amorphous TiO2 surface bearing 4.1 OH groups per nm², reaction O-H* + Mo(NMe2)4 → O-Mo(NMe2)3* + HNMe2 (Mo(NMe2)4 = tetrakis(dimethylamido)molybdenum), 1.46 nm² cell by rev-vdW-DF2//r2SCAN+rVV10 (remark: r2SCAN+rVV10 missed its lab check on barriers; a lower path may exist; an electron probably moves on adsorption; one patch of a glass that a learned potential made) => activation energy E_a referenced to the adsorbed state 0.42 eV
α-cristobalite SiO2(101) surface with 4.9 single silanols/nm², etch step (*O)2SiCl2 + HF(g) → (*O)SiCl2F + *OH (HF breaking the Si-O back bond; once the site has reacted with 1 HCl), 1.63 nm² cell by HSE06-D3(BJ)//r2SCAN+rVV10 with a ωB97M-V cluster correction (remark: r2SCAN+rVV10 missed its lab check on barriers) => forward barrier from the adsorbed state 1.73 eV, E_TS (relative to separated reactants) 1.13 eV, backward barrier 1.13 eV
clean silicon (001) 2×1 surface with one antimony atom in the nearest like top-layer site not bonded to the site, reaction AsH3(g) → AsH2* + H* (dissociative adsorption) at the two atoms of one dimer (bare Si and bare Si), 2.36 nm² cell by RPBE//r2SCAN+rVV10 (remark: r2SCAN+rVV10 missed its lab check on barriers) => E_a (relative to the adsorbed state) 0.50 eV, TS energy vs. separated reactants 0.14 eV, reverse activation barrier E_a(rev) 2.05 eV
pristine (100) surface of TiN, reaction SiMe3(NEt2) → SiMe3* + NEt2* (SiMe3(NEt2) = (diethylamino)trimethylsilane), 1.16 nm² cell by RPBE//r2SCAN+rVV10 (remark: r2SCAN+rVV10 missed its lab check on barriers) => activation energy E_a referenced to the adsorbed state 2.05 eV, apparent activation energy relative to the separated reactants 2.94 eV